Compound, Space group, Functional, Maximum PM-phase persistent d-shell moment [μB], Largest unscreened (instantaneous) d-shell local moment [μB]
InGaV2As4, Amm2, PBEsol+DMFT, 2.191, 2.595